With harmonic transition-state theory on r²SCAN+rVV10//rev-vdW-DF2, we obtain for the reaction MoCp(CO)2(NO)* → MoCp(CO)2* + NO* on Mo(110) precovered with 11.4 O per nm² (1.75 nm² cell) (remark: the same calculation in rev-vdW-DF2 missed its lab check on clean surfaces' barriers; the layer has a lower arrangement that the search missed; the layer rearranges into a higher form than its reference, and a lower one may exist; may be too fast, as any rise to the separated fragments isn't counted) a log10 of the probability of reaction per impinging gas molecule at 300 °C, provided the layer does not block it of 0.0. Calculations on H2O* dissociation to OH* + H* on CH2CHCH2/Rh(211) with 2.8 CH2CHCH2 species/nm² (1.07 nm² cell) with harmonic transition-state theory on optB88-vdW//rev-vdW-DF2 (remark: the same calculation in rev-vdW-DF2 missed its lab check on clean surfaces' barriers; any barrier to entering the layer is left out) yield a log10 of the probability of reaction per impinging gas molecule at 300 °C, provided the layer does not block it of -4.0. With harmonic transition-state theory on RPBE//rev-vdW-DF2, we obtain for (CH3)3CNH2* → CH3C(CH2)(CH3)NH2* + H* on Ru(0001) with 2.9 trimethylenemethane units per nm² preadsorbed (1.02 nm² cell, tmm: trimethylenemethane) (remark: may be too fast, as any rise to the separated fragments isn't counted) a log10 of the probability of reaction per impinging gas molecule at 300 °C, provided the layer does not block it of -31.2. Calculations on the reaction AlI3* → AlI2* + I* on Al/Rh-terminated RhAl(110) precovered with 15.8 Rh per nm² (1.01 nm² cell) with harmonic transition-state theory on optB88-vdW//rev-vdW-DF2 (remark: the same calculation in rev-vdW-DF2 missed its lab check on clean surfaces' barriers; the surface itself rearranges; may be too fast, as any rise to the separated fragments isn't counted) yield a log10 of the reactive uptake coefficient per gas-surface collision at T = 300 °C of 0.0. Calculations on the reaction HF* → F* + H* on Ru/Si-terminated CsCl-type RuSi(110) precovered with 10.3 F per nm² (0.97 nm² cell) with harmonic transition-state theory on optB88-vdW//rev-vdW-DF2 (remark: the same calculation in rev-vdW-DF2 missed its lab check on clean surfaces' barriers; the layer has a lower arrangement that the search missed; the barrier may be too high, as the path starts above the reactants' lowest state; the surface itself rearranges; counts from the reactant's rearranged layer; the top may be too high, as its layer is in a higher form than the reactant's; the search may have missed a lower arrangement of the layer; may include a further rebuilding of the surface; the layer is metastable; a lower path, on which other bonds change too, may exist) yield a log10 of the probability of reaction per impinging gas molecule at 300 °C, provided the layer does not block it of -11.1. With harmonic transition-state theory on RPBE//rev-vdW-DF2, we obtain for IrF6* dissociation to IrF5* + F* on NH/Ir(211) with 7.3 NH species/nm² (1.09 nm² cell) (remark: the layer rearranges into a higher form than its reference, and a lower one may exist; may be too fast, as any rise to the separated fragments isn't counted) a log10 of the probability of reaction per impinging gas molecule at 300 °C, provided the layer does not block it of 0.0. Calculations on dissociation of adsorbed SiH3N(CH3)2 into SiH2N(CH3)2* and H* on Si-terminated Mo3Si(110) bearing 3.7 N(CH3)2 per nm² (1.35 nm² cell) with harmonic transition-state theory on r²SCAN+rVV10//rev-vdW-DF2 (remark: the same calculation in rev-vdW-DF2 missed its lab check on clean surfaces' barriers; the layer rearranges into a higher form than its reference, and a lower one may exist; the search may have missed a lower arrangement of the layer; any barrier to entering the layer is left out; may be too fast, as any rise to the separated fragments isn't counted) yield a log10 of the probability of reaction per impinging gas molecule at 300 °C, provided the layer does not block it of 0.0. With harmonic transition-state theory on optB88-vdW//rev-vdW-DF2, we obtain for the reaction Ti(N(CH3)2)2Cl2* → Ti(CH3NCH2)(N(CH3)2)Cl2* + H* on Si-terminated C54-TiSi2(111) precovered with 7.3 CH3 per nm² (1.36 nm² cell) (remark: the same calculation in rev-vdW-DF2 missed its lab check on clean surfaces' barriers; the layer has a lower arrangement that the search missed; the surface itself rearranges; counts from the reactant's rearranged layer; may include a further rebuilding of the surface; may be too fast, as any rise to the separated fragments isn't counted) a log10 of the probability of reaction per impinging gas molecule at 300 °C, provided the layer does not block it of -12.8. Calculations on the reaction Ni(CO)4* → Ni(CO)3* + CO* on Si-terminated NiSi2(111) precovered with 5.2 H per nm² (1.15 nm² cell) with harmonic transition-state theory on r²SCAN+rVV10//rev-vdW-DF2 (remark: the same calculation in rev-vdW-DF2 missed its lab check on clean surfaces' barriers; any barrier to entering the layer is left out; may be too fast, as any rise to the separated fragments isn't counted) yield a log10 of the probability of reaction per impinging gas molecule at 300 °C, provided the layer does not block it of -3.2. Calculations on O loss from WOCl4* to give WCl4* and O* on the Si-terminated (112) facet of tetragonal-phase WSi2 already carrying 6.4 Cl adatoms per nm² (1.24 nm² cell) with harmonic transition-state theory on RPBE//rev-vdW-DF2 (remark: the layer has a lower arrangement that the search missed; the saddle has no imaginary mode on a rigid slab; the surface itself rearranges; the layer rearranges into a higher form than its reference, and a lower one may exist; may include a further rebuilding of the surface; DFT didn't follow the whole path; the saddle is mainly another motion than the bond's breaking; may be too fast, as any rise to the separated fragments isn't counted) yield a log10 of the probability of reaction per impinging gas molecule at 300 °C, provided the layer does not block it of -36.2. Calculations on the reaction HI* → H* + I* on Si-terminated tetragonal MoSi2(112) precovered with 6.5 I per nm² (1.24 nm² cell) with harmonic transition-state theory on optB88-vdW//rev-vdW-DF2 (remark: the same calculation in rev-vdW-DF2 missed its lab check on clean surfaces' barriers; the layer has a lower arrangement that the search missed; the surface itself rearranges) yield a log10 of the probability of reaction per impinging gas molecule at 300 °C, provided the layer does not block it of -2.5. Calculations on the reaction Al(CH3CH(CH2)CH3)3* → Al(CH3CH(CH2)CH3)2* + CH3CH(CH2)CH3* on Al-terminated RuAl(100) precovered with 1.9 acac per nm² (1.61 nm² cell, acac: acetylacetonate) with harmonic transition-state theory on optB88-vdW//rev-vdW-DF2 (remark: the same calculation in rev-vdW-DF2 missed its lab check on clean surfaces' barriers; the barrier may be too high, as the path starts above the reactants' lowest state; any barrier to entering the layer is left out; only an estimate, as no saddle converged; may be too fast, as any rise to the separated fragments isn't counted) yield a log10 of the probability of reaction per impinging gas molecule at 300 °C, provided the layer does not block it of -0.1. With harmonic transition-state theory on optB88-vdW//rev-vdW-DF2, we obtain for the reaction Ni(Me-amd)2* → Ni(Me-amd)* + Me-amd* on Al/Ni-terminated NiAl(110) precovered with 2.4 Me-amd per nm² (1.64 nm² cell, Me-amd: N,N'-dimethylacetamidinate) (remark: the same calculation in rev-vdW-DF2 missed its lab check on clean surfaces' barriers; the barrier may be far too high, as the path may not begin at the reactant's lowest pose; the saddle has no imaginary mode on a rigid slab; any barrier to entering the layer is left out; may be too fast, as any rise to the separated fragments isn't counted) a log10 of the probability of reaction per impinging gas molecule at 300 °C, provided the layer does not block it of 0.0. Calculations on the reaction Co(CO)3(NO)* → Co(CO)3* + NO* on Co/Si-terminated CoSi(100) precovered with 20.5 Co per nm² (1.17 nm² cell) with harmonic transition-state theory on rev-vdW-DF2 (remark: this method missed its lab check on clean surfaces' barriers; may be too fast, as any rise to the separated fragments isn't counted) yield a log10 of the reactive uptake coefficient per gas-surface collision at T = 300 °C of 0.0. With harmonic transition-state theory on RPBE//rev-vdW-DF2, we obtain for the reaction Ni(tmeda)Cl2* → NiCl2* + tmeda* on Ni/Si-terminated NiSi(111) precovered with 2.6 Si per nm² (1.54 nm² cell, tmeda: tetramethylethylenediamine) (remark: the saddle has no imaginary mode on a rigid slab; the surface itself rearranges; DFT didn't follow the whole path; may be too fast, as any rise to the separated fragments isn't counted; may be bound too weakly, as this method favours another spin; further bonds break past the saddle) a log10 of the reactive uptake coefficient per gas-surface collision at T = 300 °C of -8.6.